Formula; System; Method; Remark; Result
amorphous In-Ga-Zn oxide (In:Ga:Zn = 4:2:3); "Ga atom (bonded to 4 O; 3.97 Å from the defect) at an O vacancy (charge +2; the missing O was bonded to 4 In; nearest metals In at 2.3 Å, In at 2.5 Å, In at 2.6 Å, Zn at 3.2 Å and In at 3.4 Å)"; DFT (r2SCAN); "such values missed their lab check; a learned potential made the glass"; "quadrupole coupling C_Q of ⁷¹Ga -15.9 MHz; field-gradient asymmetry η 0.62"
amorphous In-Ga-Zn oxide (In:Ga:Zn = 3:2:1); Ga atom (bonded to 4 O at 1.85 to 1.90 Å), defect-free, quenched sample 3; DFT (r2SCAN); "such values missed their lab check; a learned potential made the glass"; "quadrupole coupling C_Q of ⁷¹Ga 10.4 MHz; field-gradient asymmetry η 0.57"
amorphous In-Ga-Zn-O (In:Ga:Zn = 1:4:1); Ga atom (bonded to 4 O at 1.81 to 1.90 Å) (the lower in coupling of 2 such), pristine, quenched model 5; DFT (r2SCAN); "such values missed their lab check; a learned potential made the glass"; "quadrupole coupling C_Q of ⁷¹Ga 9.8 MHz; field-gradient asymmetry η 0.43"
amorphous In-Ga-Zn-O (In:Ga:Zn = 1:3:2); Ga atom (bonded to 4 O at 1.80 to 1.86 Å) (the lower in coupling of 2 such), pristine, quenched model 6; HSE06 on r2SCAN geometries; "such values missed their lab check; a learned potential made the glass"; quadrupole coupling C_Q of ⁷¹Ga -10.8 MHz
amorphous In-Ga-Zn oxide (In:Ga:Zn = 2:3:1); "Ga atom (bonded to 4 O; 3.71 Å from the defect) at an O vacancy (charge +2; the missing O was bonded to 1 In, 1 Ga and 1 Zn; nearest metals Zn at 2.3 Å, In at 2.4 Å, Ga at 2.6 Å, In at 3.0 Å and In at 3.2 Å)"; LAK on r2SCAN geometries; "such values missed their lab check; a learned potential made the glass; includes a lasting rearrangement of the glass"; quadrupole coupling C_Q of ⁷¹Ga -11.2 MHz
amorphous In-Ga-Zn oxide (In:Ga:Zn = 2:1:1); "Ga atom (neighbours O at 1.86, 1.91, 1.96 and 1.97 Å; H at 1.79 Å; nearest metal Zn at 2.88 Å; 1.7 Å from the defect) at an O vacancy holding two H (charge +2; as one H on metal and a hydroxyl; the missing O was bonded to 1 In, 2 Ga and 1 Zn; nearest metals Ga at 1.7 Å, Zn at 2.0 Å, In at 2.2 Å, Ga at 2.9 Å and In at 3.8 Å)"; LAK on r2SCAN geometries; "such values missed their lab check; a learned potential made the glass"; "quadrupole coupling C_Q of ⁷¹Ga 28.2 MHz; field-gradient asymmetry η 0.06"
non-crystalline Ga-Zn oxide of metal composition Ga:Zn = 5:1; "Ga atom (bonded to 5 O; to 6 O without the defect; 3.77 Å from the defect) at interstitial H (charge +1; as a hydroxyl; nearest metals Ga at 2.3 Å, Ga at 2.3 Å, Ga at 2.5 Å, Ga at 3.3 Å and Ga at 3.3 Å)"; DFT (r2SCAN); "such values missed their lab check; a learned potential made the glass"; "quadrupole coupling C_Q of ⁷¹Ga -14.5 MHz; field-gradient asymmetry η 0.20"
non-crystalline In-Ga oxide of metal composition In:Ga = 3:1; "Ga atom (bonded to 6 O; 3.88 Å from the defect) at an O vacancy holding two H (charge 0; as two H on metals; the missing O was bonded to 4 In; nearest metals In at 2.2 Å, In at 2.2 Å, In at 2.2 Å, In at 2.4 Å and In at 3.7 Å)"; LAK on r2SCAN geometries; "such values missed their lab check; a learned potential made the glass"; quadrupole coupling C_Q of ⁷¹Ga 13.3 MHz
non-crystalline In-Ga oxide of metal composition In:Ga = 1:5; "Ga atom (bonded to 4 O; 2.25 Å from the defect) at interstitial H (charge +1; as a hydroxyl; nearest metals Ga at 2.3 Å, Ga at 2.5 Å, Ga at 2.5 Å, Ga at 2.7 Å and Ga at 3.2 Å)"; DFT (r2SCAN); "such values missed their lab check; a learned potential made the glass"; "quadrupole coupling C_Q of ⁷¹Ga -23.0 MHz; field-gradient asymmetry η 0.46"
amorphous In-Ga-Zn-O (In:Ga:Zn = 10:1:1); "Ga atom (bonded to 5 O; 3.88 Å from the defect) at interstitial H (charge +1; as a hydroxyl; nearest metals Zn at 2.5 Å, In at 2.7 Å, In at 2.8 Å, In at 2.8 Å and In at 3.4 Å)"; LAK on r2SCAN geometries; "such values missed their lab check; a learned potential made the glass"; quadrupole coupling C_Q of ⁷¹Ga 24.3 MHz
amorphous In-Ga-Zn-O (In:Ga:Zn = 1:2:1); "Ga atom (bonded to 4 O; 2.37 Å from the defect) at interstitial H (charge -1; as a hydroxyl; nearest metals Ga at 2.4 Å, Ga at 2.5 Å, In at 3.1 Å, Ga at 3.3 Å and Ga at 3.3 Å)"; LAK on r2SCAN geometries; "such values missed their lab check; a learned potential made the glass; metals trap two of the electrons, and in HSE06 such forms are almost never as stable as charge +1; includes a lasting rearrangement of the glass"; quadrupole coupling C_Q of ⁷¹Ga -8.7 MHz
InGaZnO₄ in the amorphous phase; "Ga atom (bonded to 5 O; to 4 O without the defect; 3.92 Å from the defect) at interstitial H (charge -1; as H on metal; nearest metals Zn at 1.6 Å, In at 1.9 Å, Zn at 2.5 Å, Ga at 3.5 Å and Ga at 3.5 Å)"; HSE06 on r2SCAN geometries; "such values missed their lab check; a learned potential made the glass; usually not the lowest form at this charge"; quadrupole coupling C_Q of ⁷¹Ga -24.6 MHz
amorphous Ga-Zn oxide (Ga:Zn = 2:1); "Ga atom (with a share of the trapped electrons; neighbours O at 1.84, 1.85 and 1.95 Å; nearest metal Ga at 2.43 Å; 1.62 Å from the defect) at an O vacancy (charge 0; the missing O was bonded to 2 Ga and 2 Zn; nearest metals Ga at 1.6 Å, Ga at 1.8 Å, Zn at 2.5 Å, Zn at 2.6 Å and Zn at 2.8 Å)"; HSE06 on r2SCAN geometries; "such values missed their lab check; a learned potential made the glass"; "quadrupole coupling C_Q of ⁷¹Ga -20.2 MHz; field-gradient asymmetry η 0.55"
amorphous In-Ga oxide (In:Ga = 1:2); "Ga atom (bonded to 6 O; to 5 O without the defect; 2.99 Å from the defect) at an O vacancy (charge 0; the missing O was bonded to 1 In and 2 Ga; nearest metals Ga at 1.6 Å, In at 1.7 Å, Ga at 1.9 Å, Ga at 3.0 Å and Ga at 3.4 Å)"; HSE06 on r2SCAN geometries; "such values missed their lab check; a learned potential made the glass"; quadrupole coupling C_Q of ⁷¹Ga 20.0 MHz
amorphous In-Ga-Zn-O (In:Ga:Zn = 2:1:3); "Ga atom (bonded to 4 O; 3.53 Å from the defect) at interstitial H (charge +1; as a hydroxyl; nearest metals In at 2.7 Å, In at 2.8 Å, Zn at 2.8 Å, Zn at 2.8 Å and Ga at 3.1 Å)"; HSE06 on r2SCAN geometries; "such values missed their lab check; a learned potential made the glass; includes a lasting rearrangement of the glass"; quadrupole coupling C_Q of ⁷¹Ga 16.4 MHz
amorphous Ga-Zn oxide (Ga:Zn = 1:2); "Ga atom (bonded to 4 O; 3.98 Å from the defect) at interstitial H (charge -1; as a hydroxyl; nearest metals Ga at 2.5 Å, Zn at 2.6 Å, Ga at 2.7 Å, Zn at 2.7 Å and Zn at 2.7 Å)"; HSE06 on r2SCAN geometries; "such values missed their lab check; a learned potential made the glass; metals trap two of the electrons, and in HSE06 such forms are almost never as stable as charge +1"; quadrupole coupling C_Q of ⁷¹Ga -12.6 MHz
Ga₂O₃ in the amorphous phase; "Ga atom (bonded to 4 O; 3.65 Å from the defect) at an O vacancy (charge 0; the missing O was bonded to 3 Ga; nearest metals Ga at 1.4 Å, Ga at 1.7 Å, Ga at 2.3 Å, Ga at 3.3 Å and Ga at 3.4 Å)"; HSE06 on r2SCAN geometries; "such values missed their lab check; a learned potential made the glass; includes a lasting rearrangement of the glass"; quadrupole coupling C_Q of ⁷¹Ga -14.4 MHz
amorphous In-Ga-Zn oxide (In:Ga:Zn = 4:1:1); "Ga atom (bonded to 5 O; 3.75 Å from the defect) at an O vacancy (charge +2; the missing O was bonded to 4 In; nearest metals In at 2.0 Å, In at 2.6 Å, In at 2.6 Å, In at 2.7 Å and In at 3.6 Å)"; LAK on r2SCAN geometries; "such values missed their lab check; a learned potential made the glass; includes a lasting rearrangement of the glass"; quadrupole coupling C_Q of ⁷¹Ga 9.2 MHz
amorphous In-Ga-Zn oxide (In:Ga:Zn = 3:1:1); "Ga atom (bonded to 4 O; 2.08 Å from the defect) at an O vacancy (charge +2; the missing O was bonded to 1 In, 1 Ga and 1 Zn; nearest metals In at 2.1 Å, Ga at 2.1 Å, Zn at 2.4 Å, In at 3.2 Å and Ga at 3.3 Å)"; DFT (r2SCAN); "such values missed their lab check; a learned potential made the glass"; "quadrupole coupling C_Q of ⁷¹Ga 26.9 MHz; field-gradient asymmetry η 0.53"
amorphous In-Ga-Zn-O (In:Ga:Zn = 1:3:6); "Ga atom (bonded to 4 O; 3.97 Å from the defect) at an O vacancy (charge +2; the missing O was bonded to 4 Zn; nearest metals Zn at 2.4 Å, Zn at 2.8 Å, Zn at 3.0 Å, Zn at 3.1 Å and Ga at 3.6 Å)"; HSE06 on r2SCAN geometries; "such values missed their lab check; a learned potential made the glass; includes a lasting rearrangement of the glass; the sign means little, as η is near 1"; quadrupole coupling C_Q of ⁷¹Ga 9.4 MHz
amorphous In-Ga-Zn oxide (In:Ga:Zn = 1:1:2); "Ga atom (bonded to 4 O; to 5 O without the defect; 2.81 Å from the defect) at interstitial H (charge -1; as a hydroxyl; nearest metals Zn at 2.5 Å, Ga at 2.5 Å, Zn at 2.6 Å, Ga at 2.7 Å and Zn at 2.8 Å)"; DFT (r2SCAN); "such values missed their lab check; a learned potential made the glass; metals trap two of the electrons, and in HSE06 such forms are almost never as stable as charge +1; includes a lasting rearrangement of the glass"; "quadrupole coupling C_Q of ⁷¹Ga 20.1 MHz; field-gradient asymmetry η 0.61"
non-crystalline In-Ga oxide of metal composition In:Ga = 1:1; Ga atom (bonded to 5 O at 1.87 to 2.05 Å), pristine, quenched model 6; HSE06 on r2SCAN geometries; "such values missed their lab check; a learned potential made the glass"; quadrupole coupling C_Q of ⁷¹Ga 18.1 MHz
non-crystalline Ga-Zn oxide of metal composition Ga:Zn = 1:5; "Ga atom (bonded to 4 O; 3.20 Å from the defect) at an O vacancy (charge +2; the missing O was bonded to 1 Ga and 3 Zn; nearest metals Zn at 2.2 Å, Zn at 2.4 Å, Zn at 2.8 Å, Ga at 2.9 Å and Ga at 3.1 Å)"; DFT (r2SCAN); "such values missed their lab check; a learned potential made the glass; includes a lasting rearrangement of the glass"; "quadrupole coupling C_Q of ⁷¹Ga 17.9 MHz; field-gradient asymmetry η 0.26"
non-crystalline Ga-Zn oxide of metal composition Ga:Zn = 1:1; "Ga atom (bonded to 4 O; 3.58 Å from the defect) at an O vacancy (charge 0; the missing O was bonded to 2 Ga and 1 Zn; nearest metals Ga at 1.5 Å, Ga at 1.7 Å, Ga at 3.5 Å, Ga at 3.6 Å and Zn at 3.6 Å)"; LAK on r2SCAN geometries; "such values missed their lab check; a learned potential made the glass; includes a lasting rearrangement of the glass"; quadrupole coupling C_Q of ⁷¹Ga 9.5 MHz